- ordered CoGe0.625Si0.375 in R3, at a pressure of 9 GPa: LAK electronic DOS in a window of about ±0.4 eV centered on the Fermi energy 0.378 states/eV per atom
- HfAg3 in P6_3/mmc: r²SCAN electronic DOS in a window of about ±0.4 eV centered on the Fermi energy 0.866 states/eV per atom
- WTeReSe9 in P3m1: GGA-PBE electronic DOS in a window of about ±0.4 eV centered on the Fermi energy 0.475 states/eV per atom
- PtPdSi2 in Cc: LDA electronic DOS in a window of about ±0.4 eV centered on the Fermi energy 0.257 states/eV per atom
- rhombohedral antimony in R-3m: PBE+SOC (remark: doubtful) electronic DOS in a window of about ±0.4 eV centered on the Fermi energy 0.164 states/eV per atom
- BaCuF4 in Cmc2_1, -3% strain along [001], no Poisson relaxation: GGA-PBEsol electronic DOS in a window of about ±0.4 eV centered on the Fermi energy 0.324 states/eV per atom, energy relative to the unstrained structure 5.341 meV atom⁻¹, σ (uniaxial, tension positive) -3.508 GPa
- Ge3Si3C in Cm, -2% uniaxial strain along [001]: GFN1-xTB (tight binding) electronic DOS in a window of about ±0.4 eV centered on the Fermi energy 0.091 states/eV per atom
- TiNbO4 in P2_1: GGA-PBE electronic DOS in a window of about ±0.4 eV centered on the Fermi energy 0.459 states/eV per atom
- Pd3Ni4 in R-3m, spins ferromagnetic: r²SCAN electronic DOS in a window of about ±0.4 eV centered on the Fermi energy 1.022 states/eV per atom, spin polarization near the Fermi level -54.44 %, max. atomic spin moment ms 1.016 μB
- Ni5Ge3 in C2/c: PW91 electronic DOS in a window of about ±0.4 eV centered on the Fermi energy 0.571 states/eV per atom
- Al4HfZrC5 in R3m, +2% biaxial strain parallel to (0001): r²SCAN electronic DOS in a window of about ±0.4 eV centered on the Fermi energy 0.143 states/eV per atom, energy relative to the unstrained structure 13.86 meV atom⁻¹, average in-plane stress (σxx + σyy)/2 (tensile > 0) 9.092 GPa
- WTi3O8 in Cm, -1.6% biaxial strain parallel to (001): GGA-PBEsol electronic DOS in a window of about ±0.4 eV centered on the Fermi energy 0.223 states/eV per atom, energy relative to the unstrained structure 6.446 meV atom⁻¹, average in-plane stress (σxx + σyy)/2 (tensile > 0) -5.682 GPa
- Ti3Nb2WN6 in Cmmm: GGA-PBEsol electronic DOS in a window of about ±0.4 eV centered on the Fermi energy 0.486 states/eV per atom
- W3VS7Se in P3m1, ε_biax = +2.4% in the (0001) plane, all other strains zero: PBE+D3(BJ) electronic DOS in a window of about ±0.4 eV centered on the Fermi energy 0.170 states/eV per atom, spin polarization near the Fermi level -27.62 %, max. atomic spin moment ms 0.722 μB, energy relative to the unstrained structure 16.46 meV atom⁻¹, average in-plane stress (σxx + σyy)/2 (tensile > 0) 6.159 GPa
- Sn in Pm-3m, started as R-3m: GGA-PBE electronic DOS in a window of about ±0.4 eV centered on the Fermi energy 0.582 states/eV per atom
- CoPtSi4 in R-3m: r²SCAN electronic DOS in a window of about ±0.4 eV centered on the Fermi energy 0.198 states/eV per atom